Simulation summary

## RbMgAsI6 in P312, no. 149
HSE06 hybrid DFT results
calculated energy gap: 3.22 eV

## MnPd2O6 in Pnnm, no. 58
r2SCAN meta-GGA results
volume: 10.0 Å³ per atom

## Nb3MoTe8 in Pm, no. 6
r2SCAN+rVV10 results
g(EF): 0.23 per eV per atom

## Na2HoYS4 in P2/m, no. 10
r2SCAN meta-GGA results
mh* along a: 0.81 m_0
hole effective mass along the b axis: 0.82 m_0
out-of-plane hole effective mass (⊥ ab): 2.5 m_0